DFT results

Formula, Space group, Case, Method, Remark, Result
As2Se3, C2/m, "Rh on As's site, on the 4i site with 6 Se neighbours at a mean 2.68 Å", r2SCAN+rVV10, this charge state isn't settled, QTAIM charge of the Rh atom with the defect in the -2 charge state 0.34 e
ordered Hf0.5Zr0.5O2, No. 2, "Rh at the Hf position (Rh(Hf)), an ordered alloy", DFT (r2SCAN), -, QTAIM charge of the Rh atom with the defect in the +2 charge state 1.96 e; QTAIM charge of the Rh atom with the defect in the +1 charge state 1.83 e; QTAIM charge of the Rh atom with the defect in the 0 charge state 1.68 e; QTAIM charge of the Rh atom with the defect in the -1 charge state 1.40 e; QTAIM charge of the Rh atom with the defect in the -3 charge state 0.63 e; QTAIM charge of the Rh atom with the defect in the -5 charge state -0.20 e